DFT results

Q: What does ωB97X-D3(BJ) give for the gas-phase abstraction Cu(iPr-amd) + NH2 → Cu(CH3CH(CH3)NC(CH2)NCH(CH3)CH3) + NH3 (iPr-amd: N,N'-diisopropylacetamidinate)?
A: The Hirshfeld charge on the Cu in the first product is 0.37 e, the N-H distance (new bond in the second product) is 1.01 Å, the N-H Mayer bond order (new bond in the second product) is 1.00 and the Hirshfeld charge on the N in the second product is -0.33 e.